r2SCAN+rVV10 run on α-cristobalite SiO2(101) with a single-silanol density of 4.9 nm⁻², band of the bend of OH bonded to Si (mixed with the motion of the slab's own bonds; Si-O stretch of OH bonded to Si; the lower in wavenumber of 2 such; 2 modes per cell) at the reacting site after the step O-H* + HfCl4 → O-HfCl3* + HCl, cell area 1.6 nm² (remark: the product may have lower forms; less sure, as it couples to atoms that were held) finished: share of the assigned vibration in the band = 66 %
r2SCAN+rVV10 run on 2×1-reconstructed (100) face of silicon with one hydrogen atom chemisorbed on every dimer atom, band of the symmetric Si-Cl stretch of Cl bonded to Si (mixed with the Si-Si stretch of Si bonded to three Cl and Si; motion of the slab's own bonds; one mode per cell) at the reacting site after the step Si-H* + SiCl4 → Si-SiCl3* + HCl, cell area 1.2 nm² (remark: the product may have lower forms; less sure, as it couples to atoms that were held) finished: share of the assigned vibration in the band = 53 %
r2SCAN+rVV10 run on β-Si3N4(0001) with 6.0 OH and 6.0 NH per nm², band of the bend of OH bonded to Si (mixed with the antisymmetric Si-N stretch of NH bonded to two Si; Si-O stretch of OH bonded to Si; the higher in wavenumber of 2 such; one mode per cell) at the reacting site after the step O-H* + HfCl4 → O-HfCl3* + HCl, 1.5 nm² cell (remark: the product may have lower forms) finished: share of the assigned vibration in the band = 33 %
r2SCAN+rVV10 run on amorphous InGaZnO4 with 6.9 OH per nm², band of the bend of OH bonded to two Zn (mixed with the bend of OH bonded to Ga; the higher in wavenumber of 2 such; one mode per cell) at the reacting site before the step O-H* + O-AlMe2* → (O)2AlMe* + CH4 (earlier: AlMe3 monomer binds at O-H and loses Me as CH4), 1.2 nm² cell (remark: one small patch, and a learned potential made the glass; noisy force constants) finished: share of the assigned vibration in the band = 50 %